First-principles data

| Crystal | Symmetry | Case | Theory | Remark | Result |
|---|---|---|---|---|---|
| A-lanthana | - | C_La center, charge +3, spin 1, about C1 symmetry, nucleus: O with 1 C at 1.28 Å and 3 La at 2.67 to 3.18 Å, 3.13 Å from the atom with the most spin | HSE06 hybrid DFT | a lower, rearranged state exists; not fully relaxed; the sign means little, as η is near 1 | ¹⁷O quadrupolar coupling constant CQ 6.97 MHz; quadrupole asymmetry parameter 1 |
| α-quartz silica | P3₂21 | nearest-neighbor V_Si–F_O pair, charge 0, spin 1/2, about C1 symmetry, nucleus: O with 1 Si at 1.65 Å, with the most spin | r2SCAN on HSE06 geometries | - | ¹⁷O quadrupolar coupling constant CQ -15.3 MHz; net spin within the atom's Voronoi cell 0.900 electrons |
| InGaZnO4 | P2/m | interstitial H next to interstitial O, Ga and Zn ordered in rows, charge 0, spin 1/2, about C1 symmetry, nucleus: O with 1 H at 0.97 Å, 1 Ga at 1.86 Å and 2 Zn at 1.97 to 2.20 Å, part of the defect, 2.23 Å from the atom with the most spin | r2SCAN on HSE06 geometries | this charge is never the stable one | ¹⁷O quadrupolar coupling constant CQ -5.12 MHz; net spin within the atom's Voronoi cell 0.138 electrons |
| monoclinic hafnia | P2₁/c | Hᵢ center, charge 0, spin 1/2, about C1 symmetry, nucleus: O with 4 Hf at 2.14 to 2.26 Å, 2.47 Å from the atom with the most spin | PBEsol on HSE06 geometries | this charge is never the stable one; the sign means little, as η is near 1 | ¹⁷O quadrupolar coupling constant CQ 0.65 MHz |